Computed values

When monoclinic Nb5Hf (C2/m, no. 12) is calculated with SOGGA11, the density of electronic states g(E) within roughly 0.2 eV on either side of the Fermi level is 1.507 states/eV per atom.
When tetragonal SrCuPb (I4_1md, no. 109) is calculated with HSE06, the density of electronic states g(E) within roughly 0.2 eV on either side of the Fermi level is 0.441 states/eV per atom.
We ran WC on BaPt2Cu3 (P6/mmm) and found that its density of electronic states g(E) within roughly 0.2 eV on either side of the Fermi level is 0.351 states/eV per atom.
When Nb3W5 (P4/mmm) is calculated with LDA, the density of electronic states g(E) within roughly 0.2 eV on either side of the Fermi level is 0.495 states/eV per atom.
We ran rSCAN on Cu2Au (Immm) and found that its density of electronic states g(E) within roughly 0.2 eV on either side of the Fermi level is 0.264 states/eV per atom and its mean Fermi speed is 10.43 10⁵ m/s.
When orthorhombic Al (Cmcm, no. 63) is calculated with r2SCAN+SOC, the density of electronic states g(E) within roughly 0.2 eV on either side of the Fermi level is 0.378 states/eV per atom and the mean Fermi speed is 13.23 10⁵ m/s.
We ran r2SCAN on yuanjiangite (AuSn) (under uniaxial strain of +0.5% in the [0001] direction) and found that its density of electronic states g(E) within roughly 0.2 eV on either side of the Fermi level is 0.318 states/eV per atom and its mean Fermi speed is 12.03 10⁵ m/s.
When hexagonal TiTaAlN (P-6m2, no. 187) is calculated with LDA, the density of electronic states g(E) within roughly 0.2 eV on either side of the Fermi level is 0.414 states/eV per atom.
We ran PBEsol on orthorhombic NbAl2 (Pmmn, no. 59) and found that its density of electronic states g(E) within roughly 0.2 eV on either side of the Fermi level is 0.589 states/eV per atom, its directionally averaged bare plasma frequency is 5.537 eV and its product of resistivity and electron mean free path, averaged over directions is 9.809 10⁻¹⁶ Ω m².
We ran MS0 on CoAg2SnTe4 (I-42m) (remark: not the ground state) and found that its density of electronic states g(E) within roughly 0.2 eV on either side of the Fermi level is 0.167 states/eV per atom, its spin polarisation in the vicinity of the Fermi level is -0.24 % and its largest on-site spin moment is 2.345 μ_B.
We ran r2SCAN on tetragonal Zr6AlSn (P4/mmm, no. 123) and found that its density of electronic states g(E) within roughly 0.2 eV on either side of the Fermi level is 0.815 states/eV per atom.
We ran PBEsol on cubic ScWV4 (F-43m, no. 216) (remark: doubtful: the average over energy may be far from the value at the Fermi level itself, and can even change the other way) and found that its density of electronic states g(E) within roughly 0.2 eV on either side of the Fermi level is 1.838 states/eV per atom.
We ran HSEsol on hexagonal CoB2 (P6_3/mmc, no. 194) (constrained to the RuB2 lattice) and found that its density of electronic states g(E) within roughly 0.2 eV on either side of the Fermi level is 0.350 states/eV per atom.
We ran r2SCAN on HfMoC (P31m) and found that its density of electronic states g(E) within roughly 0.2 eV on either side of the Fermi level is 0.533 states/eV per atom.
When cubic MgYPdCu (F-43m, no. 216) is calculated with OFR2, the density of electronic states g(E) within roughly 0.2 eV on either side of the Fermi level is 0.623 states/eV per atom and the mean Fermi speed is 5.933 10⁵ m/s.
We ran BEEF-vdW on rhombohedral ZnAl (R-3m, no. 166) and found that its density of electronic states g(E) within roughly 0.2 eV on either side of the Fermi level is 0.337 states/eV per atom, its directionally averaged bare plasma frequency is 10.33 eV, its Drude plasma frequency for light polarized in the basal plane is 9.919 eV, its Drude plasma frequency for light polarized along c is 11.11 eV, its product of resistivity and electron mean free path, averaged over directions is 6.711 10⁻¹⁶ Ω m² and its in-plane ρλ product is 7.060 10⁻¹⁶ Ω m².